Calculated properties

formula  space group  case  functional  remark  result
(101)-oriented alpha-cristobalite SiO₂ with 4.9 Q3 Si-OH surface sites per nm²  -  band of the bend of OH bonded to Si (mixed with the Si-O stretch of OH bonded to Si; motion of the slab's own bonds; 2 modes per cell) at the reacting site before the step O-H* + HfCp(NMe2)3 → O-Hf(C5H5)(NMe2)2* + HNMe2, in-plane cell area of 1.6 nm²  r2SCAN+rVV10  such values missed their lab check in r2SCAN+rVV10  mean harmonic wavenumber weighted by IR intensity 984 cm-1
reaction Mo(CH2CHCH2)Cp(CO)2* → Mo(cyclo[CCHCHCHCH])(CH2CHCH2)(CO)2* + H* on Mo(110) precovered with 11.4 O per nm²  -  in-plane cell area 1.75 nm²  harmonic transition-state theory on r2SCAN+rVV10//rev-vdW-DF2  the same calculation in rev-vdW-DF2 missed its lab check on clean surfaces' barriers; the layer rearranges into a higher form than its reference, and a lower one may exist; the layer has a lower arrangement that the search missed; may be too fast, as any rise to the separated fragments isn't counted  log10(kf/s⁻¹) at 200 °C -7.8; log10(kf/s⁻¹) at 300 °C -4.2; log10(kf/s⁻¹) at 400 °C -1.7
lone gallium adatom on otherwise adsorbate-free β-Si₃N₄(0001)  -  -  transition-state theory on rev-vdW-DF2  the same calculation in r2SCAN+rVV10 missed its lab check on barriers; the adatom is metastable, as it's lower once it enters or rearranges the surface; the surface is metastable, as it has a lower form; the prefactor is assumed, and may be tenfold off  hopping rate per path in the easiest direction at 25 °C 380000 s⁻¹; hopping rate per path in the easiest direction at 100 °C 1.3e+07 s⁻¹; hopping rate per path in the easiest direction at 250 °C 8.4e+08 s⁻¹; hopping rate per path in the easiest direction at 400 °C 8.9e+09 s⁻¹
wurtzite AlN  P63mc  Li on Al's site next to Si on Al's site, charge 0, spin 1/2, about C1 symmetry, nucleus: Al with 4 N at 1.87 to 1.91 Å, 1.89 Å from the atom with the most spin, the higher in isotropic coupling's size of 2 such  hybrid DFT (HSE06)  -  e²qQ/h of ²⁷Al 5.09 MHz; nuclear quadrupole coupling asymmetry η 0.48; spin density integrated over the atom's Voronoi cell -0.003 electrons; atomic s spin population ρs (PAW sphere) -0.003 electrons; p-orbital spin population in the atom's PAW sphere -0.005 electrons; d-projected spin magnetization within the atom's PAW sphere 0.003 electrons
rutile titanium dioxide  #136  Hg at the Ti position, charge -1, spin 1/2, about Ci symmetry, nucleus: O with 3 Ti at 1.95 to 1.96 Å, 4.55 Å from the atom with the most spin, mean of 2 alike  hybrid DFT (HSE06)  this charge is never the stable one  isotropic ¹⁷O HFCC -2.65 MHz; ¹⁷O anisotropic HFCC A_aniso (A∥ = A_iso + 2A_aniso) -0.88 MHz; ¹⁷O quadrupolar coupling constant CQ 1.56 MHz; nuclear quadrupole coupling asymmetry η 0.55; spin density integrated over the atom's Voronoi cell 0.005 electrons; p-orbital spin population in the atom's PAW sphere 0.003 electrons
CoH(PF3)4 adsorbed on Co/Si-terminated CoSi(100) precovered with 20.5 Co per nm²  -  1.56 nm² cell  rev-vdW-DF2  this method missed its lab check on clean surfaces; it may split as it lands; it binds differently on the clean surface  adsorption energy relative to that on the clean surface (positive = destabilized) -0.08 eV
Co  P63/mmc  free-standing 3.96 nm thick (0001) film, 20 atomic layers  DFT (PBEsol)  -  DOS at EF 0.853 states/(eV atom)
indium zinc oxide (amorphous, 1 In per 2 Zn)  -  O atom (bonded to 4 In at 2.13 to 2.27 Å), defect-free, melt-quenched sample 3  DFT (r2SCAN)  such values missed their lab check; a learned potential made the glass  ¹⁷O quadrupole coupling constant (C_Q) 1.80 MHz; asymmetry parameter of the nuclear quadrupole interaction 0.21
HfZrO4  P-1  Rh on Zr's site, an ordered alloy  hybrid DFT (HSE06)  this charge state isn't settled  Rh–O nearest-neighbour bond length for charge -1 1.97 angstrom; Rh displacement from the ideal lattice site, charge state -1 0.29 angstrom; Rh–O nearest-neighbour bond length for charge -2 2.00 angstrom; Rh displacement from the ideal lattice site, charge state -2 0.33 angstrom; Rh–O nearest-neighbour bond length for charge -3 1.99 angstrom; Rh displacement from the ideal lattice site, charge state -3 0.91 angstrom
reaction TiCp2* + H* → Ti(Cp)* + CpH* on Si/Ti-terminated C54-TiSi2(131) (axes a < b < c)  -  -  r2SCAN+rVV10//rev-vdW-DF2  this method puts whole depositions too far uphill; an adsorbate's ring lies on the surface, and has nearly left its metal  surface reaction energy ΔE, each adsorbate in its own cell 0.60 eV
formation of W(s), HCN(g) and 5 CH₄(g) from W(CH₃)₆(g) and NH₃(g)  -  -  r2SCAN+rVV10//rev-vdW-DF2  this method missed its lab check, putting depositions too far uphill  reaction energy without zero-point or thermal corrections -3.91 eV; ΔG at 200 °C with each gas at 1 bar -6.53 eV; ΔG at 300 °C with each gas at 1 bar -7.04 eV; ΔG at 400 °C with each gas at 1 bar -7.53 eV
zirconium nitride (ZrN)  #225  Ir at the Zr position, element-rich limits at μi = μi(pure element) or where a vacancy formation energy reaches zero, other compounds neglected  DFT (r2SCAN)  not checked against measurements  dissolution energy of Ir from bulk Ir (Zr-rich) 5.00 eV; dissolution energy of Ir from bulk Ir (N-rich) 2.79 eV
reaction HfHCp(NH)Cl* → HfH(NH)Cl* + (Cp)* on Hf/N-terminated HfN(100)  -  -  optB88-vdW//rev-vdW-DF2  the same calculation in rev-vdW-DF2 missed its lab check; a much lower path may exist  transition-state energy relative to the adsorbed reactant 1.53 eV
B3 (zinc blende) Al₀.₇₅Sc₀.₂₅N with 2.08% of the anion sites substituted by P  -  fully relaxed, single Al₃₆Sc₁₂PN₄₇ SQS  r2SCAN+rVV10  -  mean Bader net atomic charge on aluminum 2.48 e; mean Bader net atomic charge on scandium 1.87 e; mean Bader net atomic charge on nitrogen -2.33 e; mean Bader net atomic charge on phosphorus -2.35 e
gaseous GaMe2(hmds)⁺  -  doublet, cation of: (bis(trimethylsilyl)amido)dimethylgallium  ωB97X-D3(BJ)  -  Hirshfeld atomic charge of Ga 0.56 e; Hirshfeld charge on each CH3 ligand -0.07 e; net Hirshfeld charge on the bis(trimethylsilyl)amide (HMDS) ligand 0.57 e; net Hirshfeld spin population at the Ga site 0.02; Hirshfeld spin population of each methyl group bound to the central atom 0.03; Hirshfeld spin population on the bis(trimethylsilyl)amido ligand 0.93
CO on clean B3 (zinc-blende) ZnS(110)  -  coverage 0.82 × 10¹⁴ cm⁻², molecular state  ωB97M-V//r2SCAN+rVV10  the same calculation in r2SCAN+rVV10 missed its lab check  E_slab+ads − E_slab − E_ads,free -0.39 eV